{"compound": "V₂PdCu", "space_group": "P4/mmm", "method": "DFT-PBEsol", "elastic stiffness coefficient c13 [GPa]": 153.0, "elastic stiffness coefficient c33 [GPa]": 305.1, "elastic stiffness coefficient c44 [GPa]": 127.0, "intraband plasma frequency ω_p (isotropic average) [eV]": 5.154, "ħω_p,ab [eV]": 5.585, "intraband plasma energy for polarisation parallel to the c axis [eV]": 4.160}
{"compound": "ScTiPtGa", "space_group": "P4mm", "method": "DFT-PBEsol", "elastic stiffness coefficient c13 [GPa]": 112.6, "elastic stiffness coefficient c33 [GPa]": 204.0, "elastic stiffness coefficient c44 [GPa]": 86.17, "intraband plasma frequency ω_p (isotropic average) [eV]": 3.622, "ħω_p,ab [eV]": 3.044, "intraband plasma energy for polarisation parallel to the c axis [eV]": 4.563}
{"compound": "TaIrCoAl", "space_group": "P4mm", "method": "DFT-PBEsol", "elastic stiffness coefficient c13 [GPa]": 181.5, "elastic stiffness coefficient c33 [GPa]": 360.3, "elastic stiffness coefficient c44 [GPa]": 139.9, "intraband plasma frequency ω_p (isotropic average) [eV]": 5.447, "ħω_p,ab [eV]": 5.317, "intraband plasma energy for polarisation parallel to the c axis [eV]": 5.698}
{"compound": "Cs2PbSe2O8", "space_group": "R-3m", "method": "DFT-PBEsol", "elastic stiffness coefficient c13 [GPa]": 19.65, "elastic stiffness coefficient c33 [GPa]": 47.23, "elastic stiffness coefficient c44 [GPa]": 17.40, "VRH Poisson's ratio": 0.316, "isotropic aggregate V_P [km/s]": 3.052, "shear sound speed (polycrystalline) [km/s]": 1.582}
{"compound": "ScAgSe₂", "space_group": "P-42₁m", "method": "DFT-r2SCAN", "elastic stiffness coefficient c13 [GPa]": 52.47, "elastic stiffness coefficient c33 [GPa]": 92.72, "elastic stiffness coefficient c44 [GPa]": 35.28, "VRH Poisson's ratio": 0.301, "isotropic aggregate V_P [km/s]": 4.233, "shear sound speed (polycrystalline) [km/s]": 2.257}
{"compound": "MgHgO₂", "space_group": "R-3m", "method": "DFT-PBEsol", "elastic stiffness coefficient c13 [GPa]": 58.32, "elastic stiffness coefficient c33 [GPa]": 414.5, "elastic stiffness coefficient c44 [GPa]": 3.87, "VRH Poisson's ratio": 0.377}
{"compound": "HfIr₂Cu", "space_group": "I4/mmm", "method": "DFT-PBEsol", "elastic stiffness coefficient c13 [GPa]": 211.2, "elastic stiffness coefficient c33 [GPa]": 311.6, "elastic stiffness coefficient c44 [GPa]": 110.8, "intraband plasma frequency ω_p (isotropic average) [eV]": 5.194, "ħω_p,ab [eV]": 5.463, "intraband plasma energy for polarisation parallel to the c axis [eV]": 4.608}
{"compound": "CaSrBiAsO₆", "space_group": "R3", "method": "DFT-PBEsol", "elastic stiffness coefficient c13 [GPa]": 78.92, "elastic stiffness coefficient c33 [GPa]": 201.9, "elastic stiffness coefficient c44 [GPa]": 46.41, "VRH Poisson's ratio": 0.321, "isotropic aggregate V_P [km/s]": 5.673, "shear sound speed (polycrystalline) [km/s]": 2.913}
{"compound": "MgLaMn₂Al", "space_group": "I-4m2", "method": "DFT-r2SCAN", "remark": "doubtful: it relaxed to a cell whose proportions differ from the given one's by over 8%", "elastic stiffness coefficient c13 [GPa]": 40.64, "elastic stiffness coefficient c33 [GPa]": 73.14, "elastic stiffness coefficient c44 [GPa]": 33.96, "largest atomic spin magnetic moment [μB]": 4.002, "VRH Poisson's ratio": 0.340, "isotropic aggregate V_P [km/s]": 4.013}
{"compound": "Fe₈Co₂SnSi", "space_group": "I4/mmm", "method": "DFT-PBEsol", "elastic stiffness coefficient c13 [GPa]": 180.4, "elastic stiffness coefficient c33 [GPa]": 310.9, "elastic stiffness coefficient c44 [GPa]": 115.2, "largest atomic spin magnetic moment [μB]": 2.687, "VRH Poisson's ratio": 0.318, "isotropic aggregate V_P [km/s]": 6.236}
{"compound": "CaAl₂S₄", "space_group": "R-3m", "method": "rVV10", "elastic stiffness coefficient c13 [GPa]": 18.89, "elastic stiffness coefficient c33 [GPa]": 54.58, "elastic stiffness coefficient c44 [GPa]": 13.44, "VRH Poisson's ratio": 0.286}
{"compound": "Mg₂PtAg", "space_group": "P4/mmm", "method": "DFT-PBEsol", "elastic stiffness coefficient c13 [GPa]": 87.87, "elastic stiffness coefficient c33 [GPa]": 98.08, "elastic stiffness coefficient c44 [GPa]": 67.09, "VRH Poisson's ratio": 0.347, "isotropic aggregate V_P [km/s]": 3.921, "shear sound speed (polycrystalline) [km/s]": 1.899}
{"compound": "Ga₅SbAs₄", "space_group": "I-4", "method": "HISS", "elastic stiffness coefficient c13 [GPa]": 51.11, "elastic stiffness coefficient c33 [GPa]": 122.0, "elastic stiffness coefficient c44 [GPa]": 62.46, "VRH Poisson's ratio": 0.228, "Vickers hardness (empirical model) [GPa]": 7.509, "isotropic aggregate V_P [km/s]": 5.093}
{"compound": "LiInS₂", "space_group": "P3m1", "method": "DFT-PBEsol", "elastic stiffness coefficient c13 [GPa]": 25.92, "elastic stiffness coefficient c33 [GPa]": 83.22, "elastic stiffness coefficient c44 [GPa]": 4.88, "VRH Poisson's ratio": 0.368}
{"compound": "TiAlC₂", "space_group": "P4/mmm", "method": "DFT-PBEsol", "elastic stiffness coefficient c13 [GPa]": 127.5, "elastic stiffness coefficient c33 [GPa]": 391.6, "elastic stiffness coefficient c44 [GPa]": 79.70, "VRH Poisson's ratio": 0.290, "isotropic aggregate V_P [km/s]": 9.450, "shear sound speed (polycrystalline) [km/s]": 5.142}
{"compound": "Ti₂NbSb", "space_group": "P4/mmm", "method": "DFT-PBEsol", "elastic stiffness coefficient c13 [GPa]": 82.55, "elastic stiffness coefficient c33 [GPa]": 279.8, "elastic stiffness coefficient c44 [GPa]": 76.05, "intraband plasma frequency ω_p (isotropic average) [eV]": 3.928, "ħω_p,ab [eV]": 3.675, "intraband plasma energy for polarisation parallel to the c axis [eV]": 4.389}